Q: What does HSE06 on r²SCAN+rVV10 geometries give for Zn replacing Ga at the 180° (213̄0) DW in wurtzite-phase GaN (stepped IDB* (a kink each 2½ cells), propagating through movement of those kinks, net defect charge -1, one defect in each 87 Å² of wall) (remark: not checked against measurements; uncorrected for its images' field, which can attract the wall)?
A: The activation energy for the domain wall to step through the defect (easier direction) is 1.077 eV, the migration barrier for the domain-wall step through the defect, harder direction is 1.080 eV, the overall energy barrier for the domain wall to pass the defect, easier direction is 1.255 eV and the maximum cumulative energy rise as the domain wall passes the defect, harder direction is 1.299 eV.

Task: estimate the r²SCAN on r²SCAN+rVV10 geometries result for Y in place of Hf at the 180° domain wall on (010) in polar orthorhombic (Pca21) HfO2 (with the tetragonal pattern kept and the polar layers in register, at +1% biaxial strain across the polar axis, charge -1, defect at (0, 0, 0) of the non-polar parent's cell, one defect per 53 Å² of wall, wall moving with oxygen staying in its cation tetrahedron) (remark: not checked against measurements; uncorrected for its images' field, which can attract the wall).
Answer: activation energy for the domain wall to step through the defect (easier direction) 0.195 eV, migration barrier for the domain-wall step through the defect, harder direction 0.224 eV, overall energy barrier for the domain wall to pass the defect, easier direction 0.399 eV and maximum cumulative energy rise as the domain wall passes the defect, harder direction 0.414 eV